Computed values

G0W0@ωB97X-D3(BJ)//ωB97X-D3(BJ) gives gaseous Ru(cod)(CO)3 (name: tricarbonyl(1,5-cyclooctadiene)ruthenium) (remark: not checked against measurements) a binding energy of occupied level 31 (counted from the highest, with levels of like energy grouped) of 34.3 eV.

G0W0@ωB97X-D3(BJ)//ωB97X-D3(BJ) gives gaseous Ir(acac)2 (name: bis(acetylacetonato)iridium) (remark: not checked against measurements) a binding energy of occupied level 31 (counted from the highest, with levels of like energy grouped) of 23.9 eV, a binding energy of occupied level 32 (counted from the highest, with levels of like energy grouped) of 24.6 eV and a binding energy of occupied level 33 (counted from the highest, with levels of like energy grouped) of 31.6 eV.

G0W0@ωB97X-D3(BJ)//ωB97X-D3(BJ) gives gaseous Mo(dmae)2 (name: bis(2-dimethylaminoethoxo)molybdenum) (remark: not checked against measurements; a ground state's spin is unsure) a binding energy of occupied level 31 (counted from the highest, with levels of like energy grouped) of 29.2 eV.

G0W0@ωB97X-D3(BJ)//ωB97X-D3(BJ) predicts that gaseous Ni(OH)(Me-amd) (name: (N,N'-dimethylacetamidinato)(hydroxo)nickel) (remark: not checked against measurements) has a binding energy of occupied level 31 (counted from the highest, with levels of like energy grouped) of 16.6 eV, a binding energy of occupied level 32 (counted from the highest, with levels of like energy grouped) of 17.5 eV, a binding energy of occupied level 33 (counted from the highest, with levels of like energy grouped) of 21.3 eV, a binding energy of occupied level 34 (counted from the highest, with levels of like energy grouped) of 23.2 eV, a binding energy of occupied level 35 (counted from the highest, with levels of like energy grouped) of 23.9 eV and a binding energy of occupied level 36 (counted from the highest, with levels of like energy grouped) of 26.6 eV.